Calculated properties

- Au$_3$Cu$_{13}$ (Amm2, No. 38), Pd at the Au position (next to 2 Au and 10 Cu), 1 in 6: PET-OMAD-S (machine-learned potential) ΔE$_{sub}$ -0.35 eV
- Na$_3$H$_2$I (Immm, No. 71), (010) slab, 9.4 Å film: r2SCAN meta-GGA ionization energy 5.12 eV
- Sr$_2$BaCd$_3$Pb$_2$Te$_8$ (C2/m, No. 12): OFR2 (remark: doubtful: it includes the strain energy of another functional's geometry) ΔH$_{mix}$ relative to SrBa$_2$PbTe$_4$ (P2/m) and SrCd$_2$PbTe$_4$ (P2/m) 42.40 meV atom⁻¹
- Pb$_2$RuBiO$_6$ (P2$_1$/c, No. 14), (001) slab, 16.6 Å film: r²SCAN+rVV10 (remark: not the ground state) max. atomic spin moment m$_s$ 1.614 μ_B
- Lu$_4$Zr$_3$O$_{12}$ (P$\bar{1}$, No. 2), Hf at the Zr position (site 2 of 2), 1 in 6: DFT (PBEsol) ΔE$_{sub}$ -0.12 eV
- Ca$_4$LaB$_3$O$_{10}$ (Cm, No. 8): HSE06 hybrid DFT computed largest energy gap near the Fermi level 6.011 eV, computed energy gap between occupied and unoccupied states 6.011 eV
- TaNbW2Se8 (P3m1): r²SCAN+rVV10 cell parameter a 3.378 Å, cell length c 26.05 Å
- TaAsO$_5$ (P4/n, No. 85), (100) slab, 16.6 Å film: HSE06 hybrid DFT computed min. direct gap 4.477 eV
- CuV2F12, O substituting for F (site 6 of 6) in a sheet, 2.08% O: r²SCAN+rVV10 (remark: doubtful) computed largest energy gap near the Fermi level 0.877 eV
- Hf$_2$ZrRh (P4/mmm, No. 123), neutral antisite Hf on the Rh sublattice, 32-atom cell, from the pure elements: MACE-MPA-0 (machine-learned potential) defect formation energy 2.61 eV
- Sr$_3$Ru$_4$Sn$_4$ (I$\bar{4}$3m, No. 217): r2SCAN meta-GGA DOS near E$_F$ (about ±0.4 eV) 0.655 states/eV per atom
- Mg$_3$Y$_4$Bi (R$\bar{3}$m, No. 166), (11$\bar{2}$0) slab, 10.6 Å film: r2SCAN meta-GGA ⟨d$_{NN}$⟩ 3.199 Å, film thickness t from the outermost nuclear positions 8.662 Å, minimum nearest-neighbour distance 3.130 Å
- BaIn3Bi2 (C2/m), (110) surface, 10.6 Å film: HSE12s DOS near E$_F$ (about ±0.2 eV) 0.319 states/eV per atom
- Pb2HgSnSe4 (P2/m): DFT (PBEsol) DOS near E$_F$ (about ±0.4 eV) 0.210 states/eV per atom
- Sc$_6$Ag$_5$Bi (Immm, No. 71), neutral missing Ag atom (site 1 of 3), 24-atom cell, from the pure elements: r²SCAN+SOC (remark: doubtful: it includes the strain energy of another functional's geometry) defect formation energy 1.23 eV
- HfZrRuCo (F$\bar{4}$3m, No. 216), (110) slab, 6.7 Å film: DFT (PBEsol) total magnetic moment per atom 0.02 Bohr magnetons per atom
- Ir$_2$CuAl$_4$ (R$\bar{3}$m, No. 166): DFT (PBEsol) formation enthalpy -0.68 eV atom⁻¹
- ordered CsNaSe$_{0.5}$Te$_{0.5}$ (P4mm, No. 99): PET-OMat-S (machine-learned potential) elastic constant C$_{44}$ 6.73 GPa, polycrystalline Poisson's ratio ν (Hill average) 0.267, isotropic aggregate V$_P$ 2.643 km/s, transverse acoustic velocity v$_T$ in polycrystalline form 1.490 km/s, Debye temperature from elastic constants 146.6 K
- Ti$_4$Nb$_3$N$_7$ (C2/m, No. 12), neutral missing N atom (site 2 of 4), 42-atom cell: r2SCAN meta-GGA mean outward NN displacement Δr around the defect 0.032 Å, largest displacement of a host atom 0.137 Å
- Sc$_3$In$_2$GaN$_6$ (P$\bar{3}$m1, No. 164), neutral missing Sc atom (site 2 of 2), 36-atom cell, from the pure elements: DFT (PBEsol) (remark: doubtful) defect formation energy 9.70 eV
- Pd$_4$Si (P4/nbm, No. 125): DFT (PBEsol) bulk elastic modulus 185 GPa [measured: Pd4Si (amorphous): bulk modulus 178.5 GPa]
- BaPdNiGa (R3m, No. 160): MACE-MPA-0 (machine-learned potential) G$_{VRH}$ 19.67 GPa, Hill-averaged Young's modulus 52.17 GPa, elastic constant C$_{11}$ 99.49 GPa, elastic constant C$_{12}$ 51.06 GPa, elastic constant C$_{13}$ 20.44 GPa, elastic constant C$_{33}$ 78.91 GPa
- Co$_3$Ni$_5$ (Cmmm, No. 65): WC total magnetic moment per atom 1.03 Bohr magnetons per atom
- ZrSi2 (C2/c), Pb substituting for Si (next to 4 Si and 4 Zr), 1 in 20: DFT (PBEsol) ΔE$_{sub}$ 1.64 eV